DFT results

When the (110) surface plane of Ca₂PdAu in Fm3̄m (5.0 Å film) is calculated with HSE06, the electron work function is 2.59 eV.
We ran r²SCAN on the (100) surface plane of MoNi₈ in I4/mmm (14.9 Å film) (remark: doubtful: the cells may be in different spin or electronic states, so their differences needn't come from the stated change) and found that its electron work function is 4.83 eV.
When the (001) surface of Hf2Ta3 in C2/m (8.7 Å film) is calculated with PBEsol, the electron work function is 3.49 eV.
When a film with its surfaces parallel to the (0001) planes of Ir₄Co (about 11 Å thick ({111} on the underlying cubic axes)) is calculated with MS1, the electron work function is 5.62 eV.
We ran LDA on the (101) surface plane of Sr₂Pd in I4/mcm (12.7 Å film) and found that its electron work function is 2.77 eV.
When the (110) surface plane of Ni₃AgAl₄ in P4/mmm (4.1 Å film) is calculated with r2SCAN+rVV10, the electron work function is 4.78 eV.
When the (112̄0) surface plane of RuRhCoAl₃ in P3m1 (8.3 Å film) is calculated with PBEsol, the electron work function is 4.85 eV.
We ran PBEsol on the (11-20) surface of TiNbC in R3m (4.6 Å film) and found that its electron work function is 3.36 eV.
We ran r2SCAN+SOC on the (100) surface plane of CaRh₂GaSi in P4/nmm (8.2 Å film) and found that its electron work function is 3.91 eV.
We ran HSEsol+SOC on the (110) surface plane of ordered Sr₀.₅Ca₁.₅Ge in Pmc2₁ (4.3 Å film) (remark: doubtful: the k-mesh, or the interpolation on it, may be too coarse) and found that its electron work function is 2.62 eV.
When the (110) surface plane of Hf₂ZnSi in P2₁/m (8.9 Å film) is calculated with r²SCAN, the electron work function is 4.02 eV.
We ran HSE06 on the (100) surface plane of Rh₃In in Pmmn (6.8 Å film) and found that its electron work function is 4.54 eV.
When the (010) surface of Ti2Nb2CN3 in C2/m (7.6 Å film) is calculated with r2SCAN+SOC, the electron work function is 3.24 eV.
When the (100) surface of ZrNb2C2 in Immm (9.7 Å film) is calculated with r²SCAN, the electron work function is 3.39 eV.
We ran r²SCAN on the (110) surface plane of AgSnSb in F4̄3m (4.8 Å film) (remark: doubtful) and found that its electron work function is 4.53 eV.
We ran r²SCAN on the (110) surface plane of Ir₄RhAl₅ in P4/mmm (4.2 Å film) and found that its electron work function is 4.99 eV.
We ran HSE06 on a film with its surfaces parallel to the (100) planes of Nb₃W₄Mo₄ (about 14 Å thick (on the ordered crystal's own axes), with Ta for the outermost W) and found that its electron work function is 3.82 eV.
When the (100) surface plane of BaCuGa₃ in I4mm (6.6 Å film) is calculated with PBEsol, the electron work function is 3.39 eV.
When the (112̄0) surface plane of Hf₂ZnC in R3̄m (8.1 Å film) is calculated with PBEsol, the electron work function is 3.32 eV.
When the (112̄0) surface plane of Sc₄Ag₂CuAl in R3̄m (9.5 Å film) is calculated with HISS, the electron work function is 3.71 eV.
When the (110) surface plane of SrPtIn₄ in Cmcm (13.2 Å film) is calculated with r2SCAN+SOC, the electron work function is 3.53 eV.
When the (010) surface plane of HfRuSi in Pnma (8.1 Å film) is calculated with r2SCAN+SOC, the electron work function is 4.51 eV.
When a film with its surfaces parallel to the (110) planes of ZnAl₃ (about 8 Å thick ({100} on the underlying cubic axes)) is calculated with HSE06 (remark: doubtful), the electron work function is 4.49 eV.
When the (100) surface of ScPdAg in I4mm (8.5 Å film) is calculated with PBEsol, the electron work function is 3.77 eV.
We ran HSE06 on the (11-20) surface of SrMgZn in P-6m2 (9.6 Å film) and found that its electron work function is 3.07 eV.
Experiment gives B (amorphous) a work function of 4.45 eV. We ran LDA on the (101̄1) surface plane of alpha-B in R3̄m (12.0 Å film) and found that its electron work function is 4.88 eV.
When the (001) surface of ZrMoGe in Pnma (16.6 Å film) is calculated with PBEsol, the electron work function is 4.21 eV.
When the (101̄0) surface plane of PtAgBi₂ in P3̄m1 (11.5 Å film) is calculated with v2-sregTM, the electron work function is 4.11 eV.
When the (110) surface plane of MgPtNiAl in F4̄3m (8.5 Å film) is calculated with HSE06 (remark: doubtful), the electron work function is 4.41 eV.
We ran PBEsol on a film with its surfaces parallel to the (100) planes of Sc₂Au₂Zn₃ (about 9 Å thick (on the ordered crystal's own axes)) and found that its electron work function is 3.72 eV.
We ran PBEsol on the (101) surface plane of Zr₄IrPt in P4/mcc (8.4 Å film) and found that its electron work function is 3.76 eV.
When the (110) surface plane of Y₃Cu in P4/mmm (7.3 Å film) is calculated with r²SCAN, the electron work function is 2.93 eV.